Formula  Symmetry  System  Theory  Remark  Result  measured
In2GaN3(100)  Cmc21, no. 36  thickness t = 15.6 Å  PET-OMAD-S (machine-learned potential)  -  specific surface energy 1.54 J/m^2  -
MgZnCd3O5  Cm, no. 8  -  PBEsol  -  Zn–neighbour distance averaged over the 4 closest atoms 1.986 Å; Cd–neighbour distance averaged over the 4 closest atoms 2.193 Å  -
InGaN2  P-4m2  -  PET-MAD-S 1.6 (machine-learned potential)  -  Debye temperature from elastic constants 478.9 K  -
MgTe  Fm-3m  (110) surface, 4.2 Å film  PBEsol  -  specific surface energy 0.40 J/m^2  -
KFeSe2  C2/c, no. 15  V_Fe⁰, 32-atom host supercell, chemical potentials taken from the elemental phases  RPBE  doubtful: it includes the strain energy of another functional's geometry  energy of formation 2.28 eV  -
fluorite-type cobalt disilicide(111)  -  thickness t = 12.3 Å  PBEsol  -  work function Φ 5.08 eV  CoSi2 (Fm-3m): work function 4.4 eV
V2WC3  P-62c  -  r2SCAN  doubtful: it includes the strain energy of another functional's geometry  heat of formation -0.16 eV atom⁻¹  -
In2TeSe  R3m, no. 160  -  PET-OMat-S+D3(BJ) (machine-learned potential)  -  average volume per atom 32.3 Å^3/atom  -
InGa2P3  P3m1, no. 156  -  PBEsol  -  lattice parameter a 3.945 Å; unit-cell edge length c 9.709 Å  -
ZrTi3O8  I-42m  -  PET-OMAD-S (machine-learned potential)  doubtful: the cell and its end members may not have kept one structure  formation energy referenced to the P42/nmc phases of ZrO2 and TiO2 -4.053 meV per atom  -
MoSTe  P63mc, no. 186  -  PET-OMat-S+D3(BJ) (machine-learned potential)  -  average volume per atom 20.3 Å^3/atom  -
Sc4AlN5  C2/m  -  PBEsol  -  lattice parameter a 10.30 Å; b-axis length 3.111 Å; unit-cell edge length c 7.618 Å  -
SnHfO4(100)  Cmmm, no. 65  thickness t = 13.5 Å  r2SCAN  -  calculated energy band gap 2.00 eV  -
PbSnSb2  R3m  (11-20) surface, 4.1 Å film  PET-MAD-S 1.6 (machine-learned potential)  -  specific surface energy 0.20 J/m^2  -
Cu2ZnPbS4  I-4, no. 82  V_Zn⁰, 32-atom host supercell, chemical potentials taken from the elemental phases  PBE+D3  doubtful: it includes the strain energy of another functional's geometry  energy of formation 2.50 eV  -
Ca3MgF8  Pm-3m  -  LDA  -  calculated energy band gap 6.44 eV  -